| compound | space group | case | theory | remark | result |
|---|---|---|---|---|---|
| orthorhombic IrCo2Cu2Al intermetallic | Imm2, no. 44 | at 12 GPa | DFT (LDA) | - | density of states within about 0.2 eV of the Fermi level 1.141 states/eV per atom; spin polarisation near the Fermi level -48.44 %; largest spin moment on one atom 0.935 μB |
| tetragonal MoZn4Cd2 intermetallic | I4/mmm, no. 139 | - | optB86b-vdW | doubtful: the average over energy may be far from the value at the Fermi level itself, and can even change the other way | density of states within about 0.2 eV of the Fermi level 0.732 states/eV per atom |
| Sc2GeSe | P3m1 | on the lattice of Sc2GeTe | DFT (PBEsol) | - | density of states within about 0.2 eV of the Fermi level 0.581 states/eV per atom |
| orthorhombic ZrZnPbAl intermetallic | Pmmm, no. 47 | -2.4% biaxial strain in (001), no Poisson relaxation | optB86b-vdW | - | density of states within about 0.2 eV of the Fermi level 0.431 states/eV per atom |